Crystal; Theory; Ti-C distance (reacting bond in the first reactant) [Å]; Ti-C Mayer bond order (reacting bond in the first reactant); Hirshfeld charge on the Ti in the first reactant [e]; H-O distance (reacting bond in the second reactant) [Å]; H-O Mayer bond order (reacting bond in the second reactant)
homogeneous gas-phase protolytic reaction between Ti(CH3)Cl3 and H2O2 producing Ti(OOH)Cl3 and CH4; ωB97X-D3(BJ); 2.01; 1.20; 0.45; 0.97; 0.98